Simulation summary

HSE06 predicts that triclinic Ga₂Al₂BAs₅ in #1 (P1 ordering, 53% unlike pairs) has an energy of formation of -0.37 eV/atom.
PBEsol gives tetragonal TiMnAu₄Zn₂ in #123 an energy of formation of -0.23 eV/atom.
r2SCAN gives monoclinic Li₂CdPbO₄ in #10 an energy of formation of -1.50 eV/atom.
PBEsol gives tetragonal W₅Cu in #123 an energy of formation of 0.20 eV/atom.
PBEsol gives Ni3PtCu3 in R3m an energy of formation of 0.03 eV/atom.
r²SCAN+SOC gives rhombohedral BaCaZn₂ in #160 an energy of formation of -0.19 eV/atom.
LAK predicts that tetragonal MgAu₅Ag₂ in #139 (remark: doubtful: it includes the strain energy of another functional's geometry) has an energy of formation of -0.16 eV/atom.
LAK gives tetragonal TiMo₂SiN₂ in #99 (remark: doubtful: it includes the strain energy of another functional's geometry) an energy of formation of -0.20 eV/atom.
PBEsol gives monoclinic Hf₃O₅ in #15 an energy of formation of -3.21 eV/atom.
r2SCAN gives orthorhombic Cu₂CdSiSe₄ in #40 an energy of formation of -0.35 eV/atom.
MS1 predicts that tetragonal In₃Ga₂P₅ in #123 has an energy of formation of 0.18 eV/atom.
PBEsol predicts that triclinic Mg₂Si₂SbPAs₂ in #1 has an energy of formation of -0.23 eV/atom.
SevenNet-l3i5 (machine-learned potential) predicts that hexagonal MgZrAu in #189 has an energy of formation of -0.46 eV/atom.
LDA predicts that orthorhombic CuBiO₂ in #28 has an energy of formation of -0.72 eV/atom.
PET-OMat-S (machine-learned potential) predicts that orthorhombic RuCu₆Pd₂ in #71 has an energy of formation of 0.05 eV/atom.
MACE-MPA-0 (machine-learned potential) gives Ge8Cd2SeS5Te4 in Cm an energy of formation of -0.21 eV/atom.
vdW-DF-C09 gives trigonal MgZnMo₂N₄ in #164 (remark: doubtful: it includes the strain energy of another functional's geometry) an energy of formation of -0.99 eV/atom.
r2SCAN gives monoclinic In₂Ga₂SnO₈ in #12 an energy of formation of -1.85 eV/atom.
rMS-RPBEl gives tetragonal V₄CrRu₃ in #123 (remark: doubtful: it includes the strain energy of another functional's geometry) an energy of formation of -0.29 eV/atom.
r2SCAN gives tetragonal Pb₄As₂O in #107 an energy of formation of -0.26 eV/atom.
r2SCAN predicts that cubic CaLaAuGa in #216 has an energy of formation of -0.72 eV/atom.
PET-OMAD-S (machine-learned potential) gives orthorhombic Ag₂Cu₄Pt in #44 an energy of formation of 0.03 eV/atom.
HSE06 predicts that orthorhombic Sn₃Si₃C₄Ge₂ in #25 (remark: doubtful: it includes the strain energy of another functional's geometry) has an energy of formation of 0.33 eV/atom.
r2SCAN gives rhombohedral Mg₃SnSe₂Te₂ in #160 an energy of formation of -0.95 eV/atom.